First-principles data

NdTaO4 (P2/c), at 300 K by r2SCAN meta-GGA → κ$_{lat}$ (a axis) 7.6 W/m-K, κ$_{L}$,b 5.8 W/m-K, c-axis phonon thermal conductivity k$_{ph}$ 7.8 W/m-K
Ba2Bi2O7 (Imma) by r2SCAN meta-GGA → electron Fröhlich coupling constant 1.40, electron polaron stabilization energy 67 meV, polaron mass for electrons 0.43 m0, mean LO phonon frequency ω$_{LO}$ 47 meV
HfMgO$_{3}$ (R3c) by r2SCAN meta-GGA (remark: signs depend on the cell's orientation) → piezoelectric charge constant (d$_{15}$) 6.2 pC/N, piezoelectric charge constant (d$_{22}$) 2.0 pC/N, piezoelectric charge constant (d$_{31}$) -1.5 pC/N, piezoelectric charge constant (d$_{33}$) -0.2 pC/N
Ga$_{5}$P$_{3}$STe$_{2}$ (Pmm2) by r2SCAN meta-GGA → largest longitudinal piezoelectric stress constant 0.25 C/m2, effective d$_{33}$ along the optimum direction 2.3 pC/N, maximum shear piezoelectric coefficient d 5.0 pC/N, magnitude of the hydrostatic piezoelectric coefficient d$_{h}$ 1.8 pC/N, maximum longitudinal g coefficient 21.3 mV m/N, maximum thickness-mode electromechanical coupling coefficient k_t² 0.5 %
β-AgI (P6$_{3}$mc) by r2SCAN+rVV10 → Ag RMS displacement per axis at 0 K 0.065 Å, I RMS displacement per axis at 0 K 0.054 Å
CaMn$_{8}$S$_{16}$ (P-3m1), temperature: 300 K by r2SCAN+rVV10 → median speed of heat-carrying phonons along the highest-κ direction 2.5 km/s, median relaxation time of heat-carrying phonons along the highest-κ direction 9.5 ps
PrZn2 (Imma) by r2SCAN meta-GGA (remark: without LO-TO splitting) → ω$_{max}$(Γ) 177 cm-1
ordered Ga$_{0.5}$Al$_{0.5}$As$_{0.5}$P$_{0.5}$ (R3m) by r2SCAN meta-GGA → powder SHG coefficient 35.4 pm/V, largest nonlinear optical coefficient d with fundamental and second harmonic polarised in the same direction 51.7 pm/V, Miller coefficient 0.070 pm/V
Br$_{2}$Sn (Pnma) by r2SCAN+rVV10 → average self-force constant of Sn 58 N/m, average self-force constant of Br 47 N/m
Cd$_{2}$MgSe$_{3}$ (Imm2) by r2SCAN with spin–orbit coupling → intrinsic electrical conductivity divided by the relaxation time at 900 K 0.00020 ×10¹⁸ per Ω m s
CuOSbSe$_{2}$Sr (P2$_{1}$/m), free holes by HSE06 with spin–orbit coupling → Seebeck coefficient S at T = 300 K and doping concentration 1e+18 cm⁻³ 662 μV K⁻¹, Seebeck coefficient S at T = 300 K and doping concentration 1e+19 cm⁻³ 464 μV K⁻¹, Seebeck coefficient S at T = 300 K and doping concentration 1e+20 cm⁻³ 266 μV K⁻¹, Seebeck coefficient S at T = 300 K and doping concentration 1e+21 cm⁻³ 85 μV K⁻¹
BrCLaN$_{2}$ (P2$_{1}$/m) by r2SCAN meta-GGA → largest phonon frequency in the Brillouin zone 2152 cm-1, highest zone-centre LO frequency 2146 cm-1, average phonon frequency ⟨ω⟩ 442 cm-1, Debye characteristic temperature from the first moment of the phonon spectrum 849 K, max. phononic bandgap width 712 cm-1, E$_{ZPE}$ 82.3 meV per atom
FeLiO$_{10}$Se$_{4}$ (Pnc2) by r2SCAN+U → largest phonon frequency in the Brillouin zone 906 cm-1, average phonon frequency ⟨ω⟩ 355 cm-1, Debye characteristic temperature from the first moment of the phonon spectrum 680 K, max. phononic bandgap width 101 cm-1, E$_{ZPE}$ 65.9 meV per atom, mass-specific isochoric heat capacity at 298 K 0.568 kJ/(kg K)
Al$_{2}$EuSe$_{4}$ (Cccm), temperature: 600 K by r2SCAN+rVV10 → median mean free path of heat carriers 8.2 nm, median v$_{g}$ of heat-carrying phonons 1.9 km/s, median lifetime of the phonons responsible for heat conduction 4.3 ps
CaAl2Si2-type As$_{2}$BaMg$_{2}$, temperature: 600 K by r2SCAN+rVV10 → third- to second-order force ratio F$_{3}$/F$_{2}$ in percent at classical thermal displacements 26, percentage contribution of four-phonon processes to the scattering of heat-carrying phonons 12, percentage of κ$_{lat}$ carried by phonon coherences 3
GaInS$_{2}$Se (Cmc2$_{1}$) by r2SCAN+rVV10 → centroid of the In-projected phonon DOS 116 cm-1, centroid of the Ga-projected phonon DOS 180 cm-1, centroid of the Se-projected phonon DOS 151 cm-1, centroid of the S-projected phonon DOS 247 cm-1
FMnO$_{3}$Sr$_{2}$ (P4/nmm) by r2SCAN+U → mass-specific isochoric heat capacity at 298 K 0.496 kJ/(kg K)
Be$_{3}$K$_{4}$O$_{5}$ (C2/c) by r2SCAN meta-GGA → centroid of the K-projected phonon DOS 137 cm-1, centroid of the Be-projected phonon DOS 700 cm-1, centroid of the O-projected phonon DOS 407 cm-1
AgLi$_{2}$Sn (F-43m) by PBEsol with spin–orbit coupling → plasma frequency 6.5 eV, Fermi velocity v$_{F}$ (rms) 1.02 ×10⁶ m/s, density of states at the Fermi level for both spins 0.26 per eV per atom, λ$_{e}$-ph 0.34, electron-phonon coupling parameter for transport 0.33, phonon energy at 50% of the integrated transport EPC strength λ$_{tr}$ 14 meV
ErO₄Ta (P2/c, #13) by r2SCAN meta-GGA → mean LO phonon frequency ω$_{LO}$ 70 meV
GaO$_{4}$Ru (P2$_{1}$/c) by r2SCAN meta-GGA → dω/dP of the highest-frequency phonon 5.1 cm-1/GPa, mode Grüneisen parameter γ(ω$_{max}$) 1.46, min. Grüneisen γ (modes ≥ 50 cm-1) -4.6, bulk modulus B 222 GPa
Cu$_{2}$LaO$_{4}$Y (P-3m1) by r2SCAN meta-GGA → maximum polar-mode LO frequency ω$_{LO}$ 712 cm-1
GaGd$_{3}$O$_{6}$ (Cmc2$_{1}$) by r2SCAN meta-GGA → largest phonon frequency in the Brillouin zone 671 cm-1, highest zone-centre LO frequency 665 cm-1, average phonon frequency ⟨ω⟩ 314 cm-1, Debye characteristic temperature from the first moment of the phonon spectrum 601 K, max. phononic bandgap width 39 cm-1, E$_{ZPE}$ 58.3 meV per atom
Mo$_{3}$O$_{12}$Y$_{2}$ (Pba2) by r2SCAN meta-GGA → ε$_{s}$ 8.3
BaO$_{3}$Se (P2$_{1}$/m) by r2SCAN meta-GGA → mass-specific isochoric heat capacity at 298 K 0.378 kJ/(kg K)
IrSSi (P2$_{1}$/c) by r2SCAN meta-GGA → r.m.s. amplitude of vibration of sulfur parallel to the a axis at 298 K 0.062 Å, u$_{rms}$(S) along b at 298 K 0.060 Å, S c-axis RMS displacement at 298 K 0.061 Å
BaY2Si3O10 (P21/m) by r2SCAN meta-GGA → largest phonon frequency in the Brillouin zone 1084 cm-1, highest zone-centre LO frequency 1084 cm-1, average phonon frequency ⟨ω⟩ 442 cm-1, Debye characteristic temperature from the first moment of the phonon spectrum 848 K, max. phononic bandgap width 135 cm-1, E$_{ZPE}$ 82.2 meV per atom
GaMnO$_{6}$Te (C2/c) by r2SCAN+U → average self-force constant of Mn 230 N/m, average self-force constant of Ga 295 N/m, average self-force constant of Te 728 N/m, average self-force constant of O 240 N/m
CaCuSSe$_{2}$Y (Cmcm), free holes by HSE06 with spin–orbit coupling → Seebeck coefficient S at T = 300 K and doping concentration 1e+18 cm⁻³ 445 μV K⁻¹, Seebeck coefficient S at T = 300 K and doping concentration 1e+19 cm⁻³ 253 μV K⁻¹, Seebeck coefficient S at T = 300 K and doping concentration 1e+20 cm⁻³ 108 μV K⁻¹, Seebeck coefficient S at T = 300 K and doping concentration 1e+21 cm⁻³ 45 μV K⁻¹
B$_{3}$O$_{9}$Sr$_{3}$V (R-3), temperature: 600 K by r2SCAN+U → frequency below which phonons contribute 50% of κ$_{L}$ 61 cm-1, frequency below which phonons contribute 90% of κ$_{L}$ 204 cm-1
MnO$_{6}$PtSb (C2/c), temperature: 300 K by r2SCAN+U → frequency below which phonons contribute 50% of κ$_{L}$ 80 cm-1, frequency below which phonons contribute 90% of κ$_{L}$ 205 cm-1
F$_{7}$SnY (P2$_{1}$/c) by r2SCAN meta-GGA → vibrational contribution to the free energy at 50 K 52 meV per atom, vibrational contribution to the free energy at 100 K 49 meV per atom, vibrational contribution to the free energy at 200 K 37 meV per atom, vibrational contribution to the free energy at 298 K 16 meV per atom, vibrational contribution to the free energy at 600 K -88 meV per atom, vibrational contribution to the free energy at 1000 K -283 meV per atom